Formula & Symmetry & Functional & Result \\
\hline
GeRuSi & F-43m, No. 216 & PBEsol & E_f -0.1 eV atom⁻¹ \\
SbB5N6 & P3m1, No. 156 & PBE & mass density 4.856 g/cm³; average nearest-neighbor distance 1.624 Å; cell parameter a 2.677 Å; unit-cell parameter c 14.32 Å; avg. NN distance at the Sb site (4 neighbors) 2.210 Å \\